| crystal | functional | remark | transition-state energy relative to the separately adsorbed reactants [eV] |
|---|---|---|---|
| the reaction Ru(CH3)Cp(CO)2* + O* → Ru(CH2)Cp(CO)2* + OH* on Ru(0001) | rev-vdW-DF2 | this method missed its lab check | 1.33 |
| CH3CH* + O* -> CH3C* + OH* on Mo (110) | r²SCAN+rVV10//rev-vdW-DF2 | the same calculation in rev-vdW-DF2 missed its lab check | 1.16 |